Computed values

Within PBE0-D3(BJ)//ωB97X-D3(BJ), gaseous CuCp(CO) (name: carbonyl(cyclopentadienyl)copper) (remark: not checked against measurements; the ion is at best metastable) is found to have an adiabatic EA of -0.05 eV and a VDE of the anion of 0.90 eV.

the gas-phase reaction SiCl3(CH2CH2CH3) + cyclo[OSiH2OSiH2OSiH2] → SiCl2(CH2CH2CH3)(OSiH2OSiH2OSiH2Cl) (second reactant: a molecular model of a siloxane ring of three Si; surface modeled: silica) was studied in transition-state theory with Eckart tunneling on PBE0-D3(BJ)//ωB97X-D3(BJ) (remark: not checked against measurements; part of the path wasn't followed, so the barrier may be higher), where its log₁₀[k∞(100 °C)/(cm³ molec⁻¹ s⁻¹)] equals -31.9, its log₁₀[k∞(200 °C)/(cm³ molec⁻¹ s⁻¹)] equals -28.4, its log₁₀[k∞(300 °C)/(cm³ molec⁻¹ s⁻¹)] equals -26.1 and its log₁₀[k∞(400 °C)/(cm³ molec⁻¹ s⁻¹)] equals -24.5.

Within optB88-vdW//rev-vdW-DF2, the bond scission of adsorbed SiI3OH that gives SiI3* and OH* on Si-terminated WSi2(112) with the tetragonal crystal structure (remark: not checked against measurements) is found to have a reaction energy at infinite separation of the adsorbed species of -1.40 eV.

the aqueous cleavage of the Al-N bond of [Al(OH)3-NH2]⁻ (a cluster model of AlN in an alkali) by HF (3 further explicit waters, etchant at 1 mol/L, a path on which the metal first binds the new group) was studied in ωB97M-V/SMD//B3LYP-D4 (remark: this method missed its lab check; includes the metal's uptake of water; the metal may hold too few waters), where its reactant-complex free energy at 25 °C, referenced to the free reactants equals -63.1 kJ mol⁻¹, its Gibbs energy of activation Δ‡G for TS1 measured from the isolated reactants (formation of the Al-F bond, 25 °C) equals -59.6 kJ mol⁻¹, its G_rel of the intermediate after coordination of a new non-water ligand to the metal and before bond cleavage (25 °C, reference: separated reactants) equals -106.0 kJ mol⁻¹, its relative free energy of TS2 at 25 °C (Al-N cleavage, separated reactants taken as zero) equals -94.5 kJ mol⁻¹ and its G(product complex) − G(separated reactants) at 25 °C equals -103.3 kJ mol⁻¹.

Within r²SCAN with half a core hole, an O atom (neighbours Ga at 1.86 Å (which has 4 O), Zn at 2.02 Å (4 O), In at 2.19 Å (5 O), In at 2.26 Å (6 O); 2.57 Å from the defect) at an O vacancy (charge 0; the missing O was bonded to 2 In, 1 Ga and 1 Zn; nearest metals In at 2.1 Å, Zn at 2.2 Å, In at 2.3 Å, Ga at 2.4 Å and Zn at 3.3 Å) in am-InGaZnO4 (broadening width 1 eV, energies corrected to reproduce the experimental peak in ZnO) (remark: such values missed their lab check; a learned potential made the glass) is found to have an E_onset (O K-edge, σ = 0.25 Mb) of 531.97 eV, a centre of gravity of the oxygen K-edge X-ray absorption spectrum over 528–548 eV of 538.76 eV, an energy of the 1st of 3 peaks in the oxygen K-edge X-ray absorption spectrum of 534.6 eV, an O K-edge absorption peak energy (2nd of 3 peaks) of 536.5 eV and an O K-edge XAS peak energy E_peak (3rd of 3) of 538.9 eV.

the transition state of the gas-phase oxidative addition Ir(acac)(CO)2 + H2 → IrH2(acac)(CO)2 (singlet path; acac: acetylacetonate) was studied in ωB97X-D3(BJ), where its breaking H–H bond length equals 0.93 Å, its Mayer bond order of the breaking H-H bond equals 0.57, its Ir-H distance (shorter forming bond) equals 1.72 Å, its Ir-H Mayer bond order (shorter forming bond) equals 0.44, its Ir-H distance (longer forming bond) equals 1.79 Å and its Ir-H Mayer bond order (longer forming bond) equals 0.37.

Within harmonic transition-state theory on r²SCAN+rVV10//rev-vdW-DF2, HCN(ads) → CH(ads) + N(ads) on Al-terminated θ-phase CuAl2(001) (remark: the same calculation in rev-vdW-DF2 missed its lab check on barriers; the surface itself rearranges) is found to have a log10(kf/s⁻¹) at 200 °C of 3.4, a log10(kf/s⁻¹) at 300 °C of 5.1 and a log10(kf/s⁻¹) at 400 °C of 6.4.

Within BEEF-vdW on rescaled rev-vdW-DF2 geometries, atomic oxygen occupying a subsurface interstice of aluminum/scandium-terminated Al3Sc(111) (O adlayer at 4.6 at./nm² (4 at./cell), most weakly held atom buried at its energetically preferred site no more than 2.15 Å down, rest of the layer still on the surface) (remark: the same calculation in rev-vdW-DF2 missed its lab check on pure metals) is found to have an energy relative to the O adatom of 0.78 eV.